First-principles data

rVV10 gives BiSbSTe$_2$ [No. 8] (uniaxial strain ∥ [010]: +2%, transverse dimensions constant) an energy difference ΔE with respect to the unstrained lattice of 2.891 meV/atom and a uniaxial tensile stress (negative in compression) of 1.421 GPa.

r²SCAN gives TaNbAs4 [Cm] (+3% uniaxial strain along [001], other dimensions held) an energy difference ΔE with respect to the unstrained lattice of 13.28 meV/atom and a uniaxial tensile stress (negative in compression) of 7.557 GPa.

PET-OMAD-S+D3(BJ) (machine-learned potential) predicts that Cd$_6$SeS$_3$Te$_2$ [No. 5] (+2.4% shear deformation between [100] and [010]) has an energy difference ΔE with respect to the unstrained lattice of 0.932 meV/atom and a shear component of the stress tensor of 0.446 GPa.

GGA-PBEsol gives Ga2AsSb [P3m1] (+1.2% uniaxial strain along [11-20]) an energy difference ΔE with respect to the unstrained lattice of 0.898 meV/atom and a uniaxial tensile stress (negative in compression) of 1.009 GPa.